Crystal & Symmetry & System & measured & Theory & Remark & Result \\
\hline
ScGaN2 & R-3m & - & - & DD-RSH-CAM & - & calculated minimum direct energy gap 4.176 eV \\
Mg$_3$CdSeTe$_3$ & Amm2, no. 38 & - & - & r2SCAN meta-GGA & - & lowest zone-centre optic mode frequency (negative when imaginary) 37.55 cm^-1 \\
ordered Hf$_{0.5}$Ti$_{0.5}$Fe$_2$ & F$\bar{4}$3m, no. 216 & - & - & AM05 & doubtful & average volume per atom 13 A^3/atom \\
GaSnSe$_3$ (gallium tin selenide) & P$\bar{3}$1m, no. 162 & -0.75% biaxial strain in the (0001) plane & - & rVV10 & without LO-TO splitting & top zone-centre optical mode 221 cm^-1 \\
beta-bismuth tetratitanate & - & - & - & r2SCAN meta-GGA & - & lowest zone-centre optic mode frequency (negative when imaginary) -50.91 cm^-1 \\
Y2S2Se & Immm & +6.75% shear strain between [010] and [100] & - & PBEsol on HSE06 bands + SOC & - & directionally averaged electron mobility at 300 K 53.88 cm² V⁻¹ s⁻¹; hole mobility at 300 K averaged over x, y and z 49.60 cm² V⁻¹ s⁻¹ \\
AgIn$_2$Au intermetallic & I4mm, no. 107 & - & - & optB88-vdW & - & density of states within about 0.2 eV of the Fermi energy 0.318 states/eV per atom; mean Fermi speed 10.05 10⁵ m/s \\
Ga$_2$InY$_3$La$_3$Ge$_3$ & C2, no. 5 & -3% biaxial strain in the (001) plane & - & HISS & - & average volume per atom 25 A^3/atom \\
CoNiGa$_2$ intermetallic & P4/mmm, no. 123 & - & - & r2SCAN+rVV10 & - & density of states within about 0.4 eV of the Fermi energy 0.305 states/eV per atom; spin polarization near the Fermi level 8.16 %; maximum atom-resolved spin moment 1.098 μ_B \\
Al$_4$InP$_3$N$_2$ & R3m, no. 160 & - & - & PET-OMAD-S (machine-learned potential) & - & average volume per atom 17 A^3/atom \\
hexagonal yttrium sesquioxide & P$\bar{3}$m1, no. 164 & - & - & HSE06 hybrid DFT & - & lowest zone-centre optic mode frequency (negative when imaginary) 140.8 cm^-1 \\
Rb$_2$PdP$_2$ (rubidium palladium phosphide) & Cmcm, no. 63 & - & - & GGA-PBEsol & doubtful & static dielectric constant κ 12 \\
SrCd$_2$Ag$_3$ intermetallic & P6/mmm, no. 191 & - & - & SCAN & - & density of states within about 0.2 eV of the Fermi energy 0.292 states/eV per atom \\
Sn$_2$PbSi (tin lead silicide) & P$\bar{6}$m2, no. 187 & -2% uniaxial strain along [0001] & - & r2SCAN meta-GGA & without LO-TO splitting & top zone-centre optical mode 417 cm^-1 \\
titanium(IV) oxide (TiO$_2$) & C2/m, no. 12 & - & TiO2 (anatase, I41/amd): band gap 3.2 eV (bulk value) & HSE06 hybrid DFT & - & calculated band gap 4.0 eV \\
SnCaSr$_2$Te$_2$Se$_2$ & P2/m, no. 10 & +2.4% shear strain between [001] and [010] & - & r2SCAN meta-GGA & - & calculated minimum direct energy gap 2.029 eV \\